Calculated properties

ordered Si₀.₅Sn₀.₅ (space group P6₃mc) by r2SCAN (remark: doubtful) => ε∞ (isotropic average) 14.30, n_avg (long-wavelength limit, mean over directions) 3.782
SrCuTeF (space group P4/nmm), -2.4% uniaxial deformation along [100] by r2SCAN => ε∞ (isotropic average) 6.013, n_avg (long-wavelength limit, mean over directions) 2.452
ordered IrBiSe₀.₂₅S₀.₇₅ (space group R3) by PBEsol (remark: doubtful) => ε∞ (isotropic average) 23.61, n_avg (long-wavelength limit, mean over directions) 4.859
RbKNa2S2 (space group P4mm) by r²SCAN+D4 => ε∞ (isotropic average) 3.274, n_avg (long-wavelength limit, mean over directions) 1.809, birefringence (ne − no) 0.007